DFT results

We ran Boltzmann equation in the hybrid HSE06 on CaNb$_{2}$O$_{6}$ (calcium metaniobate) in Pbcn and found that its share of the lattice thermal conductivity that is tunnelling between modes at 300 K by the Boltzmann equation in HSE06 is 15.29 %, its ratio of the best direction's lattice thermal conductivity to the worst's at 300 K by the Boltzmann equation in HSE06 is 1.95, its lattice thermal conductivity in its worst direction at 300 K by the Boltzmann equation in HSE06 is 2.86 W/(m K), its mean width of the phonons, as a share of their frequency, at 300 K by the Boltzmann equation in HSE06 is 2.13 %, its mean lattice thermal conductivity at 300 K by the Boltzmann equation in HSE06 is 3.79 W/(m K) and its mean lattice thermal conductivity in HSE06 at 300 K in grains of 20 nm is 2.2 W/(m K).
We ran HSE06 on CdCu$_{2}$In$_{2}$Se$_{5}$ in C222$_{1}$ and found that its calculated band gap is 0.8 eV.
We ran isotropic Eliashberg theory in r²SCAN on AgCdK in Imma and found that its superconducting temperature by isotropic Eliashberg theory is 0.0 K.
When Ag$_{4}$Ge$_{2}$HgS$_{7}$ in Cc is calculated with HSE06 with spin-orbit coupling where it matters, at 300 K, the density-of-states mass of the electrons in HSE06 is 0.20 mₑ.
When Ca3N2 (Ia-3) is measured, the formation enthalpy is -431 kJ/mol (298 K). We ran HSE06 on Ca3N2 in R-3c and found that its formation energy is -0.7 eV per atom.
We ran r2SCAN on Cu$_{2}$GeS$_{4}$Sr in P3$_{2}$21 and found that its bulk modulus is 65 GPa.
When CsNa2AsO4 in I-42m is calculated with Boltzmann equation in r²SCAN, the share of the lattice thermal conductivity that is tunnelling between modes at 300 K by the Boltzmann equation in r2SCAN is 15.39 %, the ratio of the lattice thermal conductivity in r2SCAN at 300 K in the best direction to that in the worst is 1.24, the lattice thermal conductivity in r2SCAN at 300 K in the worst direction is 1.32 W/(m K), the mean width of the phonons, as a share of their frequency, in r2SCAN at 300 K is 4.8 % and the mean lattice thermal conductivity at 300 K by the Boltzmann equation in r2SCAN is 1.53 W/(m K).
When SrDy2O4 in Pnma is calculated with r²SCAN0 (remark: 4f levels left out), the calculated band gap is 6.3 eV.